Computed values

crystal & symmetry & functional & result \\
\hline
orthorhombic Cd₂TaN₃ & Cmc2₁, orthorhombic & G0W0 with spin-orbit coupling & calculated band gap 2.19 eV \\
cubic LiTb₄Ga₆Al₆ & Im3̄m, cubic & r2SCAN & shear modulus of elasticity 51 GPa; Young's modulus E 124 GPa \\